First-principles data

r²SCAN run on diamond (carbon), point defect Te_C, defect charge -1, 1 unpaired spin, with off-site relaxation of Te finished: Te displacement from the ideal lattice site = 0.57 Å